DFT results

According to RPBE, a single Mo adatom on W(110), with half a layer of O in threefold hollows (2×1) (including any reaction with the surface) (remark: the same calculation in r2SCAN+rVV10 missed its lab check; it reacts with the surface, and a lower structure may well be missing) has an adatom binding energy Eb, free-atom reference (positive = bound) of 3.82 eV. At the HSE06+D3(BJ)//r2SCAN+rVV10 level, a single Bi adatom on clean GaAs(110) (no reaction with the surface) (remark: the same calculation in r2SCAN+rVV10 missed its lab check) shows an adatom binding energy Eb, free-atom reference (positive = bound) of 2.03 eV. According to HSE06+D3(BJ)//r2SCAN+rVV10, a single Mo adatom on Si(100)-(2×1), with one H on each dimer atom (including any reaction with the surface) (remark: the same calculation in r2SCAN+rVV10 missed its lab check; an atom lies within the surface; it reacts with the surface, and a lower structure may well be missing) has an adatom binding energy Eb, free-atom reference (positive = bound) of 3.46 eV.